Computed values

We ran r²SCAN on K$_{4}$Au$_{7}$Ge$_{2}$ in R-3m, No. 166 and found that its magnetization M is 0.00 μB per atom. We ran HSE06+D3 on tetragonal barium tungstate and found that its magnetization M is 0.00 μB per atom. When Au$_{7}$ZnAl$_{2}$ in I4/mmm, No. 139 is calculated with r²SCAN, the magnetization M is 0.00 μB per atom. When Ta$_{3}$Te$_{2}$ in P-4m2, No. 115 is calculated with r2SCAN+D4, the magnetization M is 0.00 μB per atom. When CaMg$_{15}$Ta$_{8}$N$_{24}$ in P1, No. 1 is calculated with r2SCANh, the magnetization M is 0.00 μB per atom. We ran r2SCAN+rVV10 on KNaAg$_{2}$GeS$_{4}$ in F222, No. 22 and found that its magnetization M is 0.00 μB per atom. When ScMg$_{2}$Zn in I4/mmm, No. 139 is calculated with r²SCAN, the magnetization M is 0.00 μB per atom. We ran r2SCAN+rVV10 on Ba$_{3}$OSe$_{2}$ in C2/c, No. 15 and found that its magnetization M is 0.00 μB per atom. We ran r²SCAN on Pd$_{3}$Au$_{2}$ in C2/m, No. 12 (remark: the magnetic order is undecided) and found that its magnetization M is 0.07 μB per atom. When Ba2RhZn in P63/mmc is calculated with vdW-DF-cx, the magnetization M is 0.00 μB per atom. When Sr$_{5}$CaNb$_{36}$O$_{96}$ in C2, No. 5 is calculated with r²SCAN, the magnetization M is 0.00 μB per atom. When Mg$_{4}$Nb$_{6}$O$_{19}$ in I23, No. 197 is calculated with r2SCAN+rVV10, the magnetization M is 0.00 μB per atom. When Sr$_{5}$ZnNb$_{36}$O$_{96}$ in C2, No. 5 is calculated with r²SCAN, the magnetization M is 0.00 μB per atom. When Sr$_{3}$CaIr$_{2}$O$_{9}$ in P2$_{1}$/c, No. 14 is calculated with r²SCAN (remark: the magnetic order is undecided), the magnetization M is 0.27 μB per atom. When pyrite-type silicon diarsenide in Pa-3, No. 205 is calculated with r²SCAN, the magnetization M is 0.00 μB per atom. When Th$_{2}$SnN$_{2}$ in I4/mmm, No. 139 is calculated with r²SCAN, the magnetization M is 0.00 μB per atom.